First-principles data

- Si replacing Ti at the (101) twin boundary in C54-phase TiSi2, one antisite atom per 0.80 nm², with a the shortest axis and c the longest: RPBE (remark: not checked against measurements) Rice-Wang change in the work of separation per antisite atom (negative if embrittling) (antisite atom at its most stable site on either fracture surface) -2.49 eV